Calculations on the manganese iron silicide MnFe<sub>2</sub>Si [#225] (+1.2% shear strain between [110] and [001]) with r2SCAN meta-GGA yield a net magnetic moment μ of 0.75 μ_B/atom. In the lab, unstrained MnFe2Si (L2_1, Fm-3m) shows a saturation moment per atom of 0.44 μB. Calculations on the Ba-Mn-Bi compound BaMn<sub>2</sub>Bi<sub>2</sub> [#139] (at 0.5 GPa) with SOGGA yield a net magnetic moment μ of 0.00 μ_B/atom. With r2SCAN meta-GGA, we obtain for Fr<sub>2</sub>MoOI<sub>5</sub> [#107] (-4.5% uniaxial strain along [110]) (remark: not the ground state) a net magnetic moment μ of 0.11 μ_B/atom. Calculations on PdNO<sub>2</sub>F<sub>6</sub> [#65] (at 1.5 GPa) with PBEsol+SOC yield a net magnetic moment μ of 0.09 μ_B/atom.